{"formula": "scheelite O4ScV", "xc": "r2SCAN meta-GGA", "⟨ħω_LO⟩ [meV]": 78}